Computed values

Crystal; System; Theory; Remark; Result
initially unpassivated silver (100) surface with chlorine adsorbed to an areal density of 18.1 atoms/nm²; reaction HCl(g) → Cl(surface) + 1/2 H2(g), 1.33 nm² supercell; rev-vdW-DF2//r2SCAN+rVV10; "r2SCAN+rVV10 missed its lab check; a rebuilt layer, which a real surface needn't reach"; mean energy of reaction for building up this coverage from zero -0.38 eV
reorganized amorphous Al2O3 surface with F after removal of 2.7 O/nm² and addition of 2 F in place of each; reaction O(surface) + F2(g) → 2 F(surface) + 1/2 O2(g), 1.11 nm² supercell; HSE06//r2SCAN+rVV10; "not checked against measurements; one patch of a glass that a learned potential made"; mean energy of reaction for building up this coverage from zero -4.67 eV
originally adsorbate-free amorphous InGaZnO4 following oxygen-to-fluorine exchange (6.0 O removed per nm², 2 F added per O removed); reaction O(surface) + F2(g) → 2 F(surface) + 1/2 O2(g), 1.16 nm² supercell; rev-vdW-DF2//r2SCAN+rVV10; "not checked against measurements; one patch of a glass that a learned potential made"; mean energy of reaction for building up this coverage from zero -4.53 eV
hydroxylated β-Ga2O3(010) surface (initially 5.8 terminal OH nm⁻² and 5.8 bridging OH nm⁻²) at an adsorbed HCl coverage of 1.5 nm⁻²; reaction HCl(g) → HCl(surface, split or whole), 1.37 nm² supercell; HSE06//r2SCAN+rVV10; not checked against measurements; "mean energy of reaction for building up this coverage from zero -1.22 eV; interval-averaged reaction energy (coverage from 0.7/nm² to the current coverage) -1.21 eV"
initially bare (110) surface of rutile SnO2 after exchanging 2.3 oxygen atoms per square nanometer for 2 chlorine atoms apiece; reaction O(surface) + 2 HCl(g) → 2 Cl(surface) + H2O(g), 1.29 nm² supercell; rev-vdW-DF2//r2SCAN+rVV10; "not checked against measurements; sensitive to the slab's thickness"; "mean energy of reaction for building up this coverage from zero -1.96 eV; interval-averaged reaction energy (coverage from 1.6/nm² to the current coverage) -1.86 eV"
initially adsorbate-free β-Si3N4(0001) surface in a rearranged configuration, with N atoms replaced at an areal density of 0.7 nm⁻², each by 3 F; reaction N(surface) + 3/2 F2(g) → 3 F(surface) + 1/2 N2(g), 1.50 nm² supercell; HSE06//r2SCAN+rVV10; "not checked against measurements; a rebuilt layer, which a real surface needn't reach; its edge-sharing tetrahedra may be unusually reactive"; mean energy of reaction for building up this coverage from zero -15.58 eV
initially unpassivated molybdenum (110) surface with chlorine adsorbed to an areal density of 10.7 atoms/nm²; reaction HCl(g) → Cl(surface) + 1/2 H2(g), 0.84 nm² supercell; r2SCAN+rVV10; this method missed its lab check; mean energy of reaction for building up this coverage from zero -1.76 eV
initially bare monoclinic HfO2(-111), after replacing 1.5 O per nm² by S; reaction O(surface) + H2S(g) → S(surface) + H2O(g), 1.31 nm² cell; RPA@PBEsol//r2SCAN+rVV10; not checked against measurements; mean energy of reaction for building up this coverage from zero -0.35 eV
initially unpassivated aluminum (100) surface with oxygen adsorbed to an areal density of 12.6 atoms/nm²; reaction 1/2 O2(g) → O(surface), 1.27 nm² supercell; r2SCAN+rVV10; "this method missed its lab check; a rebuilt layer, which a real surface needn't reach"; "mean energy of reaction for building up this coverage from zero -5.07 eV; interval-averaged reaction energy (coverage from 9.4/nm² to the current coverage) -5.48 eV"
Si0.5Ge0.5(100)-(2×1) precovered with 1 ML Cl (one per dimer atom), after adsorptive uptake of 3.3 O/nm²; reaction O(g) → O(surface), 1.23 nm² supercell; RPBE//r2SCAN+rVV10; "r2SCAN+rVV10 missed its lab check on metals; a rebuilt layer, which a real surface needn't reach; one random arrangement of the alloy"; mean energy of reaction for building up this coverage from zero -5.99 eV
N adsorbed on clean Ge(100)-p(2×2) with tilted dimers, 6.3 atoms/nm²; reaction N(g) → N(surface), 1.28 nm² supercell; HSE06//r2SCAN+rVV10; "r2SCAN+rVV10 missed its lab check on metals; a rebuilt layer, which a real surface needn't reach"; mean energy of reaction for building up this coverage from zero -4.58 eV
initially bare Ni(111), after adsorbing 4.8 S per nm²; reaction 1/2 S2(g) → S(surface), 0.62 nm² cell; RPBE//r2SCAN+rVV10; "r2SCAN+rVV10 missed its lab check; its electronic state is in doubt"; "mean energy of reaction for building up this coverage from zero -2.21 eV; interval-averaged reaction energy (coverage from 1.6/nm² to the current coverage) -2.21 eV"